DFT results

Q: What does r2SCAN give for tetragonal Ba2TiRuO6 (#123) ((001) in-plane biaxial strain of -2%)?
A: The total magnetic moment per atom is 0.20 μB/atom.